Formula  Theory  Remark  Result
baddeleyite-structured HfO2(111)/Rh(111) interface  r²SCAN+rVV10  this method failed a lab check: a work of adhesion's change between two substrates  reversible work per unit area to separate the interface into two free surfaces 1.45 J/m²; Wad (capped at 2γ_metal) 1.45 J/m²; Young–Dupré contact angle 117 degrees
Ibam SiS2(110) on Fd-3m Ge(110), fit 3  r²SCAN+rVV10  -  work per unit area to separate the interface into two free surfaces 0.294 J/m²; minimum distance across the interface d_min 3.41 Å; potential step due to the interface dipole -0.276 eV
Fm-3m PtIn2(110)/F-43m ZnS(110)  r²SCAN+rVV10  this method failed a lab check: work of separation  work per unit area to separate the interface into two free surfaces 0.716 J/m²
Pnma ZrGe(110)/I-42d CuBSe2(101)  r²SCAN+rVV10  this method failed a lab check: work of separation  work per unit area to separate the interface into two free surfaces 1.48 J/m²